compound, space group, system, functional, remark, result
osmium (Os), P6_3/mmc, slip by 1/3[-12-10] on the (10-10) plane, DFT-r2SCAN, not checked against measurements, "unstable stacking energy, atoms relaxed only perpendicular to the fault plane 1580 mJ/m²; u_max/u_slip on the γ-line, with relaxation only perpendicular to the slip plane 0.4; τ_max (relaxed only along the normal) 23.95 GPa"
bare a-InGaZnO4 surface, -, "surface In atom (bonded to 3 O, and to Ru of the adsorbate; 0.7 Å below the adsorbate-free surface's top heavy atom) beside intact adsorbed RuCp2, adsorbed at an areal density of 0.86/nm²", r2SCAN on r2SCAN+rVV10 geometries, "one small patch, and a learned potential made the glass; a bond of the surface opens", "Bader charge on In in the ground state 1.67 e; Bader atomic charge q(In) in the core-hole final state, hole charge counted 1.98 e"